Within BEEF-vdW, trigonal Ba6NiAu [P-31c] is found to have a ΔH_f of -0.2 eV/atom.
orthorhombic Nb3Ir2PdZnIn2 [Amm2] was studied in MACE-MPA-0 (machine-learned potential), where its ΔH_f equals -0.3 eV/atom.